Calculated properties

At the MACE-MPA-0 (machine-learned potential) level, the (010) monoclinic AlScY2O6 surface in P2_1/c, no. 14 (8.3 Å film) shows a surface energy of 1.21 J/m2.
At the LDA level, the (110) tetragonal Al3Ni2Pd surface in P4/mmm, no. 123 (8.2 Å film) (remark: doubtful: it includes the strain energy of another functional's geometry) shows a surface energy of 1.75 J/m2.
According to HSE06, the (001) orthorhombic Ga2CuBa surface in Cmcm, no. 63 (14.2 Å film) (remark: doubtful: it includes the strain energy of another functional's geometry) has a surface energy of 0.83 J/m2.
According to r2SCAN, the (101) tetragonal Co5Mn surface in P4/mmm, no. 123 (7.1 Å film) (remark: doubtful: it includes the strain energy of another functional's geometry) has a surface energy of 2.50 J/m2.